{"compound": "SnPtS2Se2", "space_group": "Pm", "method": "LDA", "computed band gap [eV]": 0.00}